DFT results

Formula & System & Method & Remark & Initial-state part of the Ti 2p3/2 shift (relative to Ti bonded to 4 O in gaseous Ti(OiPr)4) [eV] \\
\hline
wurtzite ZnO(101̄0) hydroxylated to 3.0 terminal and 3.0 bridging OH plus 3.0 adsorbed H₂O per nm² & Ti atom (in C9H21O3Ti; bonded to 3 O, and to O of the surface) of the adsorbed product of the step O-H* + Ti(OiPr)4 → O-Ti(OiPr)3* + iPrOH, coverage 0.75 × 10¹⁴ cm⁻² & r2SCAN ΔSCF on r2SCAN+rVV10 geometries & not checked against measurements; the product may have lower forms; less sure for a transition metal in a compound & -0.16 \\